1. K3Sb(NO3)3F3 (Cmc21): r2SCAN electron effective mass 8.60 electron masses
2. LaYGa2O6 (Pmc21): r2SCAN electron effective mass 0.52 electron masses
3. hexagonal CaSeO4 (P6422, hexagonal): r2SCAN electron effective mass 0.61 electron masses
4. trigonal CsRbNaBi (P-3m1, trigonal): r2SCAN+rVV10 electron effective mass 0.14 electron masses
5. monoclinic Ca3Ga2As4 (C2/c, monoclinic): r2SCAN electron effective mass 0.48 electron masses
6. triclinic MgSe2O7 (P-1, triclinic): r2SCAN electron effective mass 0.72 electron masses
7. orthorhombic SrGaO(BO3) (Pbam, orthorhombic): r2SCAN electron effective mass 0.51 electron masses
8. orthorhombic TlSc2F7 (Cmmm, orthorhombic): r2SCAN electron effective mass 2.70 electron masses
9. rhombohedral CaTiF6 (R-3, rhombohedral): r2SCAN electron effective mass 11.00 electron masses
10. monoclinic Cm3Re2O10 (C2/m, monoclinic): r2SCAN electron effective mass 4.00 electron masses
11. monoclinic ZnSn2Se4 (C2, monoclinic): r2SCAN+rVV10 electron effective mass 0.26 electron masses
12. triclinic IrICl2 (P-1, triclinic): r2SCAN+rVV10 electron effective mass 2.00 electron masses
13. SrLaMgNbO6 (I-4): r2SCAN electron effective mass 1.90 electron masses
14. cubic HfVRhAl (F-43m, cubic): r2SCAN electron effective mass 1.10 electron masses
15. monoclinic YSb3Se6 (P21/m, monoclinic): r2SCAN+rVV10 electron effective mass 0.40 electron masses
16. monoclinic CaGe3S4 (Pm, monoclinic): r2SCAN+rVV10 electron effective mass 0.32 electron masses
17. tetragonal CsNa2PS4 (I-42m, tetragonal): r2SCAN+rVV10 electron effective mass 0.76 electron masses
18. tetragonal Rb2PtBr2Cl4 (I4/mmm, tetragonal): r2SCAN+rVV10 electron effective mass 0.61 electron masses
19. trigonal EuZnIO6 (P312, trigonal): r2SCAN electron effective mass 7.70 electron masses
20. orthorhombic LiFeBr3 (Ama2, orthorhombic): r2SCAN+U+rVV10 electron effective mass 3.10 electron masses
21. monoclinic CeTe4Br6 (C2/m, monoclinic): r2SCAN+rVV10 electron effective mass 16.00 electron masses
22. monoclinic CsLiPbBr4 (P21/m, monoclinic): r2SCAN+rVV10 electron effective mass 1.70 electron masses
23. Sn2SeS3 (R-3m): r2SCAN+rVV10 electron effective mass 0.41 electron masses
24. triclinic GaPTeS3 (P1, triclinic): r2SCAN+rVV10 electron effective mass 0.75 electron masses